Calculations on SiH3/C54-TiSi2(111) (Si termination, Cl precoverage 7.3 nm⁻²) (1.36 nm² of surface per periodic cell) with rev-vdW-DF2 (remark: the surface itself rearranges; the layer rearranges into a lower form than its reference; an adsorbed state may be short-lived; the layer has a lower arrangement that the search missed; may include a further rebuilding of the surface) yield a total net Bader charge summed over the adsorbate atoms of 0.18 e, a Δφ on adsorption of -0.13 eV and a highest harmonic vibrational frequency of the adsorbate of 2167 1/cm.